We ran r2SCAN+rVV10 on C5H10F2N2 [C2/c, #15] and found that its 2p-projected electron count per C site in the occupied bands is 2.7, its barycentre of the filled part of the C 2p band referenced to the valence band edge E_v is -5.50 eV, its 1s-projected electron count per H site in the occupied bands is 0.7, its barycentre of the filled part of the H 1s band referenced to the valence band edge E_v is -5.16 eV, its 2p-projected electron count per N site in the occupied bands is 3.3 and its barycentre of the filled part of the N 2p band referenced to the valence band edge E_v is -4.02 eV. We ran r2SCAN+U on Np(BF4)3 [P63/m] and found that its 2p-projected electron count per F site in the occupied bands is 5.5 and its barycentre of the filled part of the F 2p band referenced to the valence band edge E_v is -5.76 eV. We ran r2SCAN+rVV10 on Fr4P2S6 [C2/m, #12] and found that its 3p-projected electron count per P site in the occupied bands is 2.9, its 3p-projected electron count per S site in the occupied bands is 4.9 and its barycentre of the filled part of the S 3p band referenced to the valence band edge E_v is -1.63 eV. When α-La(IO3)3 is calculated with r2SCAN meta-GGA, the 2p-projected electron count per O site in the occupied bands is 4.9 and the barycentre of the filled part of the O 2p band referenced to the valence band edge E_v is -2.26 eV.